Computed values

Boltzmann equation in r2SCAN+U predicts that Ag$_{2}$BiNi$_{2}$V$_{2}$O$_{12}$As (I4$_{1}$/acd, No. 142) (temperature: 150) has a mean width of the phonons, as a share of their frequency, at 150 K by the Boltzmann equation in r2SCAN+U of 2.50 % and a share of the lattice thermal conductivity that is tunnelling between modes at 150 K by the Boltzmann equation in r2SCAN+U of 39.00 %.
Boltzmann equation in r2SCAN+U predicts that Cr$_{19}$NdO$_{48}$ (R3, No. 146) (temperature: 150) has a mean width of the phonons, as a share of their frequency, at 150 K by the Boltzmann equation in r2SCAN+U of 2.20 %.